Computed values

Formula  System  Functional  Remark  Insertion energy at the most favorable site (from the gas phase, negative when bound, median across 3 cells) [eV]
amorphous phase of ZnSnO₃  one H2 molecule  rev-vdW-DF2 on r²SCAN+rVV10 geometries  not checked against measurements; a learned potential made the glass; for the intact gas, which may also react with the glass; in some cells a lower site may be missing  0.37